[ωB97X-D3(BJ)] gaseous MoOCl(OMe)⁻, doublet, anion of: chloro(methoxo)oxomolybdenum: ZPE = 1.218 eV, lowest vibrational frequency in the harmonic approximation = 36 cm-1, highest harmonic frequency ω_max = 3027 cm-1
[transition-state theory on optB88-vdW//r²SCAN+rVV10 (no better than guessing on published processes)] bare (100) face of TiN vs. amorphous SiO2 with 4.1 OH per nm², initial uptake of (1-ethyl-1,4-cyclohexadiene)(ethylbenzene)ruthenium after the inhibitor butanal (100 Pa; a layer with a one-molecule gap in each cell wherever it stays), precursor supplied at 10 Pa (remark: r2SCAN+rVV10 missed its lab check on sticking probabilities; first steps on ideal surfaces, not a film's selectivity; one patch of a glass that a learned potential made; the reference surface relaxed to a lower form; the slab has a lower form; this approach missed its lab check on selectivity; uptake on SiO2 is rough; uptake on TiN(100) is rough): decades of uptake selectivity, TiN(100) over SiO2, at 150 °C = -27.5
[DFT-r2SCAN] silicon carbodiimide nitride (Si2CN4) (Aea2, no. 41), interstitial Zn (Zn(i)): nearest-neighbour Zn–N distance, charge state +2 = 2.05 angstrom, nearest-neighbour Zn–C distance, charge state 0 = 2.59 angstrom
[rev-vdW-DF2] AlH(acac) adsorbed on Mo(110), acac: acetylacetonate (remark: some starts fell apart, so it may be short-lived): largest Al-O bond length inside the adsorbate = 1.88 angstrom, largest C-O bond length inside the adsorbate = 1.41 angstrom, Al–H bond distance in the adsorbate = 1.59 angstrom
[optB88-vdW//rev-vdW-DF2] detachment of the CH2CHCHCHCHCH ring from Ru(cyclo[CH2CHCHCHCHCH])(C6H6)* on Ru(0001), with the ring and Ru(C6H6) both remaining adsorbed (remark: this method puts whole depositions too far uphill): reaction energy for separately adsorbed reactants and products = -0.67 eV
[HISS] oxygen vacancy in amorphous In–Ga–O (In:Ga = 1:2), 180-atom supercell, sample 5 (remark: a learned potential made the glass; not checked against measurements): CTL (+2/0) depth from the CBM, most stable site at each charge = 0.05 eV
[PBE0-D3(BJ)//ωB97X-D3(BJ)] gas-phase ion-pair formation e⁻ + Ta(NEt)I3 → Ta(NEt)I2⁺ + I⁻ + e⁻ (remark: not checked against measurements): thermochemical threshold at 0 K = 7.92 eV
[rev-vdW-DF2] the reaction TaCl2* + H* → TaCl* + HCl* on Al-terminated Al3Ta(110) (remark: this method puts whole depositions too far uphill): reaction energy for separately adsorbed reactants and products = 1.69 eV
[optB88-vdW//r²SCAN+rVV10] amorphous SiO2 with 4.1 OH per nm², reaction [C4H10O2Si]H* + MoCl5 → [C4H10O2Si]MoCl4* + HCl at a full inhibitor layer of butyltrihydroxysilane (bound by Si(nBu)(OH)3 + H* → SiC4H11O2* + H2O; 2.8 per nm²), less one molecule per cell,, 1.45 nm² cell (remark: not checked against measurements; one patch of a glass that a learned potential made; the separated products may be too high; the slab has a lower form): overall energy change of reaction from isolated reactants to isolated products = -0.46 eV
[r²SCAN+rVV10] β-Si3N4(0001) with 6.0 NH2 and 6.0 NH per nm², etch step (*N)2(*NH)Si(SH) + HF(g) + H2O(g) → (*N)2(*NH)SiF + H2O(g) + H2S(g) (HF replacing SH, with H2O as the proton's relay), 1.50 nm² cell (remark: charges from the smooth valence density): Bader effective charge of the reacting Si atom at the reaction's saddle point = 3.02 e, Bader effective charge of the reacting S atom at the reaction's saddle point = 0.05 e, Bader effective charge of the reacting F atom at the reaction's saddle point = -0.84 e, Bader effective charge of the reacting O atom at the reaction's saddle point = -1.30 e
[transition-state theory on ωB97M-V//r²SCAN+rVV10] AlN(0001) with co-adsorbed H on surrounding sites, reaction Ga(CH3)3(g) + NH2* → NH(Ga(CH3)2)* + CH4(g) (exchange with a surface group; the two bonds swap partners) at a surface Al atom, 75% H coverage of the top-layer atoms, H bonded to a neighbouring Al, lateral cell area 1.00 nm² (remark: not checked against measurements; a lower path may exist; the surface rearranged as it relaxed): lg(r/s⁻¹) per free surface site, gas → TS, 1 Torr, 1100 °C = -3.5, lg(r/s⁻¹) per free surface site, gas → TS, 1 Torr, 1350 °C = -2.8, lg(r/s⁻¹) per free surface site, gas → TS, 1 Torr, 1600 °C = -2.3, log k (base 10, s⁻¹) referenced to the adsorbed state, T = 1100 °C = 6.6, log k (base 10, s⁻¹) referenced to the adsorbed state, T = 1350 °C = 7.5, log k (base 10, s⁻¹) referenced to the adsorbed state, T = 1600 °C = 8.1
[r²SCAN+rVV10] bare C54-TiSi2(001), reaction BuSH → SBu* + H* (by S-H scission; BuSH = butanethiol), 1.57 nm² cell (remark: this method missed its lab check on barriers; the slab has a lower form): activation barrier relative to the adsorbed state = 0.30 eV, apparent barrier (transition state vs. separated reactants) = -1.14 eV